{"compound": "CaRh3Ge2", "space_group": "P6/mmm", "method": "DFT-r2SCAN", "mean Bader charge (Ca) [e]": 1.46, "mean Bader charge (Rh) [e]": -0.62, "mean Bader charge (Ge) [e]": 0.20}
{"compound": "CrRh2Zn", "space_group": "No. 123", "method": "DFT-r2SCAN", "wavelength (dip in reflectance) [nm]": 400, "reflectance (dip in reflectance) [%]": 55}
{"compound": "Mg3Zr2In3", "space_group": "Pmmm", "method": "DFT-r2SCAN", "interband ε2 (0.5 eV)": 14, "interband ε2 (0.75 eV)": 15, "interband ε2 (1 eV)": 19, "interband ε2 (1.25 eV)": 20, "interband ε2 (1.5 eV)": 21, "interband ε2 (2 eV)": 20}
{"compound": "MnHfSnO6", "space_group": "No. 102", "method": "r2SCAN+U", "quadrupole coupling size (Hf) [MHz]": 1299, "highest NQR line (Hf) [MHz]": 269, "field gradient Vzz (Sn) [×10²¹ V/m²]": 4.39, "field gradient's asymmetry (Sn)": 0.97}
{"compound": "Tl2GaCrCl6", "space_group": "No. 2", "method": "DFT-HSE06", "calculated band gap [eV]": 1.90}
{"compound": "Ti4Rh7Si6", "space_group": "Im-3m", "method": "DFT-r2SCAN", "reflectance (450 nm) [%]": 51, "reflectance (550 nm) [%]": 56, "reflectance (633 nm) [%]": 52, "reflectance (650 nm) [%]": 52}
{"compound": "MgHg2Te3", "space_group": "No. 9", "method": "GW (G0W0 from r2SCAN)", "calculated least direct gap [eV]": 1.21, "quasiparticle weight at valence top": 0.75, "quasiparticle weight at conduction bottom": 0.77, "calculated band gap with spin-orbit coupling [eV]": 0.97, "calculated least direct gap with spin-orbit coupling [eV]": 0.97}
{"compound": "CoAl2S4", "space_group": "Fd-3m", "method": "DFT-r2SCAN", "shear modulus [GPa]": 48.8, "Young's modulus [GPa]": 125, "Poisson ratio": 0.28, "density [g/cm³]": 3.23, "hydrostatic bulk modulus [GPa]": 93.2, "universal anisotropy index": 0.85}
{"compound": "Mg2CoF6", "space_group": "No. 146", "method": "r2SCAN+U", "magnetisation [T]": 0.32}
{"compound": "L12 TiAl3", "space_group": "No. 221", "method": "DFT-r2SCAN", "states at the Fermi level [per eV per atom]": 0.55}
{"compound": "MgPd8", "space_group": "No. 139", "method": "DFT-r2SCAN", "colour CIELAB (L*)": 86, "colour CIELAB (a*)": 0.00, "colour CIELAB (b*)": 4, "colour CIELAB (C*)": 4}
{"compound": "BaMgAuZn2", "space_group": "No. 44", "method": "DFT-r2SCAN", "interband ε2 (0.5 eV)": 72, "interband ε2 (0.75 eV)": 51, "interband ε2 (1 eV)": 39, "interband ε2 (1.25 eV)": 27, "interband ε2 (1.5 eV)": 23, "interband ε2 (2 eV)": 8.8}
{"compound": "La2Pd3Ga4Si", "space_group": "No. 115", "method": "DFT-r2SCAN", "electrons per atom (filled shells, Ga 4s)": 1.1, "band centre from the Fermi level (filled shells, Ga 4s) [eV]": -6.53, "electrons per atom (filled shells, Ga 4p)": 2.1, "band centre from the Fermi level (filled shells, Ga 4p) [eV]": -2.86, "electrons per atom (filled shells, Si 3p)": 2.7, "band centre from the Fermi level (filled shells, Si 3p) [eV]": -3.63}
{"compound": "ZnSi64", "space_group": "No. 215", "method": "DFT-HSE06", "calculated band gap with spin-orbit coupling [eV]": 0.16}
{"compound": "Nb2Au", "space_group": "No. 69", "method": "DFT-r2SCAN", "absorption of a small sphere in water (400 to 700 nm) [μm²/μm³]": 13, "absorption of a small sphere in water (700 to 1350 nm) [μm²/μm³]": 3.5}
{"compound": "La2TaIr3", "space_group": "No. 166", "method": "DFT-r2SCAN", "resistivity times mean free path along worst axis [×10⁻¹⁶ Ω m²]": 13.4}
{"compound": "ordered Sr0.5Ca0.5SnP", "space_group": "No. 99", "system": "tin-119 Mössbauer spectra", "method": "r2SCAN+rVV10", "mean isomer shift against CaSnO3 or SnO2 [mm/s]": 2.28}
{"compound": "K2OsF6", "space_group": "No. 164", "method": "r2SCAN shifted to the HSE06 gap", "refractive index at long wavelengths": 1.56, "electronic permittivity": 2.43, "refractive index at 589 nm": 1.58, "birefringence at long wavelengths": 0.031, "birefringence at 589 nm": 0.054, "onset of direct absorption at 1 per μm [eV]": 2.33}
{"compound": "InNbS2", "space_group": "P-6m2", "method": "DFT-r2SCAN", "permittivity at 633 nm (ε1)": 7.6, "permittivity at 633 nm (ε2)": 10}
{"compound": "Sr2Co2Ge2N", "space_group": "No. 12", "method": "DFT-r2SCAN", "magnetic moment [μB per atom]": 0.00}
{"compound": "Ba3Rh2H12", "space_group": "P-3m1", "method": "DFT-HSE06", "calculated band gap [eV]": 4.05}
{"compound": "Sr2InWO6", "space_group": "No. 14", "method": "r2SCAN+U shifted to the HSE06 gap", "refractive index at long wavelengths": 2.11, "electronic permittivity": 4.46, "refractive index at 589 nm": 2.07, "birefringence at long wavelengths": 0.034, "birefringence at 589 nm": 0.099, "onset of direct absorption at 1 per μm [eV]": 1.86}
{"compound": "BaCaSi", "space_group": "No. 62", "method": "DFT-r2SCAN", "electron effective mass [electron masses]": 0.35}
{"compound": "La5CoSb2", "space_group": "Pbam", "method": "r2SCAN+rVV10", "mean interband ε2 from 800 to 2500 nm": 29}